LAK on r²SCAN geometries gives an In atom (bonded to 5 O at 2.06 to 2.25 Å) in a-InGaZnO4 cooled at a rate of 270 × 10¹² K/s (defect-free quenched configuration #5) (remark: such values missed their lab check, which had only other elements; a learned potential made the glass) a quadrupole coupling constant C_Q of ¹¹⁵In of 189 MHz.